Calculated properties

We ran LDA (VWN) on intermetallic Rh2Cu3 (space group R-3m) (keeping the Au2Cu3 lattice) and found that its net magnetization is 0.3 μB/atom.
When gadolinium vanadate (space group P4/nbm) (uniaxially strained by -3% along [110], zero transverse strain) is calculated with HSE06, the net magnetization is 1.2 μB/atom.